Simulation summary

* titanium oxide (TiO2), (100)-oriented film, about 12 Å thick, with S for the outermost O: DFT-PBEsol CBM depth below vacuum 5.4 eV
* (100) tetragonal Pb3STe2 surface (I4/mmm), 11.1 Å film: DFT (LDA) CBM depth below vacuum 4.5 eV